Simulation summary

According to HSE06, CaSn3Se4 [Pm-3m] (remark: doubtful) has an energy of mixing from SnSe and CaSe in the Fm-3m structure of 0.157 meV/atom.
At the HSE06 level, Ca₃SnSe₄ [No. 221] (remark: doubtful: it includes the strain energy of another functional's geometry) shows an energy of mixing from SnSe and CaSe in the Fm-3m structure of 63.45 meV/atom.
According to PBE0-1/3, CaSnSe₂ [No. 123] (remark: doubtful: it includes the strain energy of another functional's geometry) has an energy of mixing from SnSe and CaSe in the Fm-3m structure of 85.76 meV/atom.